First-principles data

Within hybrid DFT (HSE06), MgCd₅Se₄Te₂ [P3m1] is found to have a mean atomic volume of 30.6 Å³ per atom.
MgSnO3 [P21/m] (-2.4% uniaxial strain along [010]) was studied in BEEF-vdW (remark: without LO-TO splitting), where its maximum zone-center phonon frequency (no LO-TO splitting) equals 682 cm^-1.
Mg4NiGa [I422] was studied in PET-OMat-S (machine-learned potential), where its formation energy per atom equals -0.18 eV per atom.
Be₂Mg₃Se₅ [R3m] was studied in DFT-PBEsol (remark: without LO-TO splitting), where its maximum zone-center phonon frequency (no LO-TO splitting) equals 542 cm^-1.
Au₃PSSe₃ [Cm] was studied in PET-OMat-S (machine-learned potential), where its bulk elastic modulus equals 24 GPa.
WHfTiO₆ [P1] was studied in DFT-PBEsol, where its formation energy per atom equals -2.48 eV per atom.
In₄Bi₂SbSe [I4̄2m] was studied in DFT (r2SCAN), where its DOS near EF (about ±0.4 eV) equals 0.271 states/eV per atom, its largest normal-mode wavenumber at the simulation cell's Brillouin-zone center equals 153.3 cm^-1 and its formation energy referenced to the I4̄2m phases of In₄Sb₃Se and In₄Bi₃Se equals 6.452 meV/atom.
Within hybrid DFT (HSE06), Al₆P₃AsSb₂ [P3m1] is found to have a theoretical band-gap energy of 0.79 eV.
Within PET-OMat-S (machine-learned potential), TaNb₂Pt₃Al₆ [Cmmm] is found to have a bulk elastic modulus of 159 GPa.
LiAg₂SbS₄ [I4̄] (+1% uniaxial strain along [110]) was studied in DFT-PBEsol, where its theoretical direct gap Eg,dir equals 0.593 eV.
Within DFT-PBEsol, Mg2Zn2TeS3 [Cm] is found to have a mean atomic volume of 23.0 Å³ per atom.
Within DFT-PBEsol, SrCo2P2 [P3221] (on the lattice of SrIr2P2) (remark: without LO-TO splitting) is found to have a maximum zone-center phonon frequency (no LO-TO splitting) of 343 cm^-1.